First-principles data

| formula | space group | case | method | WF [eV] |
|---|---|---|---|---|
| CoCu8 | I4/mmm | (001) surface, 5.3 Å film | r²SCAN+rVV10 | 4.72 |